LiCoGa₅ [P4/mmm]
functional: DFT-r2SCAN
resistivity times mean free path along worst axis: 13.4 ×10⁻¹⁶ Ω m²